First-principles data

CH3CH(CH3)CH2C(CH3)CH3 adsorbed on Ru(10-11) by rev-vdW-DF2 => shortest C-Ru distance (adsorbate C, surface Ru) 2.17 Å, shortest H-Ru distance (adsorbate H, surface Ru) 2.01 Å, longest C–C bond in the adsorbed species 1.54 Å